Calculated properties

crystal, symmetry, case, functional, remark, result
AuAl2, Fm-3m, -, DFT (r2SCAN), not checked against measurements, bulk ballistic G/A along [100] (T = 300 K) 0.734 ×10¹⁵ S/m²
dissociation of adsorbed cyclo[CH2CH2CH2CH2CH2CH2CH2CH2] into adsorbed cyclo[CH2CH2CH2CH2CH2CH2CH2CH] and adsorbed H on the Al/Cu-terminated η2-CuAl(001) slab (axis convention b < c < a), -, -, optB88-vdW//rev-vdW-DF2, not checked against measurements, reaction energy with each species adsorbed separately -0.06 eV
pristine (-111) facet of m-HfO2, -, "C atom (bonded to 3 H and N; C-N 1.43 Å) of intact adsorbed Ta(NMe2)5, adsorbed at a surface density of 0.76 × 10¹⁴ per cm²", PBEsol ΔSCF on r²SCAN+rVV10 geometries, "its lab check passed, but had no case like this; partly dissociated, with a bond stretched by over 18%", "EB(C 1s) (adsorbate-free surface E_vac = 0, calibrated to one experimental line) 290.80 eV"
defective α-AlF3(01-12) surface with one AlF3 added as an ad-unit, -, "ligand transfer F* + TiCl4 → Cl* + TiFCl3, which hands Cl to the added Al atom (originally bonded to 5 F; already with 1 Cl in place of as many F), in-plane supercell area: 1.92 nm2", ωB97M-V//r²SCAN+rVV10, r2SCAN+rVV10 missed its lab check on barriers; a higher saddle may lie on the way; a lower path may exist; the barrier may be largely the molecule's release from another site, "ΔE‡ relative to the adsorbed state 1.75 eV; ETS − E_separated reactants 0.15 eV; reverse activation barrier relative to the adsorbed products 1.67 eV; overall activation energy with desorption included, taken as the largest climb from any state to a later one 1.88 eV"
gaseous Hf(NMe2)3(OiPr), -, name: tris(dimethylamido)(isopropoxo)hafnium, binary-encounter-Bethe (BEB) theory on G0W0 levels//ωB97X-D3(BJ), not checked against measurements, total electron-impact ionization cross section at the peak 42.4 Å²; electron ionization (EI) cross-section peak energy 74 eV
amorphous In-Ga-Zn oxide (In:Ga:Zn = 1:2:1), -, "Ga atom (bonded to 4 O; 3.33 Å from the defect) at an O vacancy holding one H (charge -1; as H on metal; the missing O was bonded to 1 In and 2 Zn; nearest metals Zn at 1.7 Å, Zn at 1.9 Å, In at 2.3 Å, Ga at 3.3 Å and Ga at 3.7 Å)", HSE06 on r²SCAN geometries, "such values missed their lab check; a learned potential made the glass; metals trap two of the electrons, and in HSE06 such forms are almost never as stable as charge +1", ⁷¹Ga QCC (C_Q) 17.2 MHz
a-InGaZnO (In:Ga:Zn = 1:1:2), -, "O atom (bonded to 1 Ga and 2 Zn; 3.65 Å from the defect) at an O vacancy holding two H (charge +2; as one H on metal and a hydroxyl; the missing O was bonded to 1 Ga and 2 Zn; nearest metals Ga at 1.9 Å, Zn at 2.0 Å, Zn at 2.5 Å, Ga at 3.3 Å and Zn at 3.4 Å)", LAK on r²SCAN geometries, such values missed their lab check; a learned potential made the glass, C_Q(¹⁷O) -3.13 MHz
Al2MgO4 spinel, #227, gold at an interstitial site, r²SCAN with HSE06 band edges, "a lower state may be missing; spin-orbit coupling matters here, and is left out; less sure for a partly filled d or f shell; an unsure finite-size correction; the host's gap may be too narrow", (2+/3+) CTL above the VBM 1.24 eV; (2+/3+) CTL below the CBM 5.94 eV
reaction of SnH3(CH3) with H2 to form SnH4 and CH4 in the gas phase, -, -, transition-state theory with Eckart tunneling on r²SCAN-D4//ωB97X-D3(BJ), the same calculation in ωB97M-V missed its lab check on rates, "log10 k at 100 °C (high-pressure limit, k in cm³ molecule⁻¹ s⁻¹) -46.9; log10 k at 200 °C (high-pressure limit, k in cm³ molecule⁻¹ s⁻¹) -40.7; log10 k at 300 °C (high-pressure limit, k in cm³ molecule⁻¹ s⁻¹) -35.9; log10 k at 400 °C (high-pressure limit, k in cm³ molecule⁻¹ s⁻¹) -32.3"
α-Al2O3(0001) fluorinated to 5.1 terminal F and 5.1 bridging F per nm², -, "etch step *AlF2 + *O + HF(g) + HF(g) → *AlF2-F + *O-H + HF(g) (HF splitting its H-F bond over AlF2 and O, with a second HF as the proton's relay), lateral cell size: 1.37 nm²", rev-vdW-DF2//r²SCAN+rVV10, not checked against measurements; other bonds change too; the product isn't quite the equation's, ΣE(isolated products) − ΣE(isolated reactants) -0.29 eV; energy change on forming the adsorbed products from the separated reactants -0.86 eV
the third intermediate in the aqueous cleavage of the Ge-O bond of Ge(OH)F2-OSiH3 (a cluster model of SiGe's oxide) by HCl, -, "3 further explicit waters, etchant at 1 mol/L, its parts already together, associative path; at this point: adduct", ωB97M-V/SMD//B3LYP-D4, -, Wiberg bond order (WBO) of the germanium–oxygen bond to the leaving group 0.36; IAO charge on the central Ge atom 1.65 e; IAO partial charge of the leaving oxygen atom -0.82 e; Ge-Cl WBO (newly formed bond) 0.69
AlRu, #221, "vacancy-mediated migration of tungsten, starting from W_Ru + V_Ru, lowest-energy pair with W moved to the Al site", RPBE on r²SCAN geometries, not checked against measurements; an upper bound; activation energies built on it missed their lab check, "Em (3D) 2.49 eV; highest transition-state energy among the impurity hops, referenced to the ground-state impurity–vacancy complex 2.22 eV"
Al at the Σ5 (310)[001] symmetric tilt grain boundary in bcc W, -, "substituting for W, 3.15 solute atoms per nm²", DFT (r2SCAN), -, minimum Al–W separation 2.57 Å; net atomic charge of the Al solute from Bader analysis 1.59 e; change in grain boundary normal expansion with respect to the clean boundary -0.04 Å
Si vacancy near the interface of nitrided SiO2 on Si(110), -, "2.7 Å inside the Si as measured from interface 1, site with 4 bonds to Si, EF = 0 (VBM of Si), relative to elemental Si", hybrid DFT (HSE06), one site in one model; not checked against measurements, defect formation energy in charge state -1 4.33 eV
Ge(100)-(2×1) surface made up of H–Ge–Ge–OH dimers with all OH groups on one side of the row, -, "those unreacted O-H bonds that were held in place (1 per cell) around the step O-H* + MoO2Cl2 → O-MoO2Cl* + HCl, slab model with a cell area of 1.3 nm²", finite-field PBEsol, not checked against measurements; the product may have lower forms; each bond is taken as a local mode, total IR intensity of their stretching modes after the reaction step (electric field normal to the surface) 5 km/mol
gas-phase protonolysis TS for Al(CH3)3 + PH3 → Al(CH3)2(PH2) + CH4, -, reaction path with spin multiplicity 1, ωB97X-D3(BJ), -, breaking aluminum–carbon bond distance 2.10 Å; Al-C Mayer bond order (breaking bond) 0.67; breaking hydrogen–phosphorus bond distance 1.76 Å; H-P Mayer bond order (breaking bond) 0.46; Al-P distance (forming bond) 2.49 Å; MBO of the forming Al–P bond 0.52
zinc-blende BN, -, "substitutional silicon on the boron site, charge 0, spin 1/2, about C3v symmetry, nucleus: Si with 4 N at 1.68 to 1.69 Å, part of the defect and with the most spin", r²SCAN on HSE06 geometries, this charge is never the stable one; the cell is far too small for this state, Voronoi atomic spin population ρ 0.038 electrons
"gold (111) surface, bare before adsorption, with 4.6 × 10¹⁴ O atoms/cm² adsorbed", -, in-plane supercell area: 0.87 nm2, r²SCAN+rVV10, "a rebuilt layer, which a real surface needn't reach; from a provisional projection", "mean ICOHP for O-Au pairs where the added O binds to 3 Au -2.63 eV; mean BO(O–Au) by ICOBI, added O bonded to 3 Au 0.38"
aqueous [V(C4H4O6)(H2O)4]⁺, -, "octahedral, triplet, ligand bound by 1 alcohol O and 1 carboxyl O, protonated at alcohol O and carboxyl O; ligand, in any protonation state: L-tartrate", ωB97M-V/SMD//B3LYP-D4 with no outer waters, -, net atomic charge of vanadium from intrinsic atomic orbitals 1.46 e; intrinsic atomic orbital charge on the L-tartrate ligand -1.12 e; mean q_IAO per H₂O ligand 0.17 e; maximum hydrogen IAO charge 0.446 e; spin population ρs(V) 2.00
"Zr/Pt(111) (single adatom, B step, triangular microfacet)", -, -, DFT (PBEsol), "the same calculation in r2SCAN+rVV10 missed its lab check on barriers; the adatom is metastable, as it's lower once it enters or rearranges the surface", "hopping activation energy on the upper side of the step, on the terrace 0.193 eV; activation energy for adatom hopping along the foot of the step 0.590 eV; hopping barrier for interlayer transport down the step, measured from the upper-edge site 0.581 eV; Ehrlich–Schwoebel barrier for hopping (step-descent saddle energy minus terrace saddle energy) 0.821 eV; step-edge exchange barrier for downward transport, referenced to the adatom at the upper edge 0.062 eV; ESB for descent by exchange (descent transition state relative to terrace transition state) 0.303 eV"
Si-O bond-breaking step in wet etching of SiO2 (modeled by the Si(OH)2F-OSi(OH)3 cluster) by liquid water, -, "in water alone, 1 additional explicit solvent water, associative mechanism", LC-ωPBE-D3(BJ)/SMD//B3LYP-D4, "this method missed its lab check; in ωB97M-V/SMD it lies below a neighboring minimum, so is no barrier from that side", free energy of the third transition state (Si-O bond breaking) with respect to the isolated reactants at 25 °C 54.3 kJ mol⁻¹
"(CH3)2NNH2* → CH3N(CH2)NH2* + H* on Ru(0001) with 1.3 1,5-cyclooctadiene molecules per nm² preadsorbed", -, "1.59 nm² cell, cod: 1,5-cyclooctadiene", r²SCAN+rVV10//rev-vdW-DF2, the same calculation in rev-vdW-DF2 missed its lab check on clean surfaces' barriers; the clean surface's cell may differ in width, difference in gas-referenced transition-state energy between the covered and clean surfaces (covered − clean) 0.52 eV
"As dangling bond (backed by one Al, one Ga and one In) near the interface of Al2O3 on As-terminated In0.5Ga0.5As(001)", -, "1.1 Å into the In0.5Ga0.5As from interface 1, the upper As-terminated (001) face of In0.5Ga0.5As against Al2O3, total charge 0, reaction: As-H + H′2 → As-H′ + HH′", r²SCAN+rVV10, one path at one site in one model; an end point may not be fully relaxed; the path dips below its end; not checked against measurements, final-state energy relative to the isolated neutral passivated site and gas-phase H2 0.43 eV
"AbbA CbbC-stacked GaSe-type In2SSe bilayer, upper layer S-In-In-Se and lower layer Se-In-In-S from the bottom", -, "bottom-up stacking notation, uppercase anions", rev-vdW-DF2, not checked against measurements, E_VBM − E_vac (top side) -5.939 eV; conduction band edge Ec relative to the vacuum level on the upper side -4.849 eV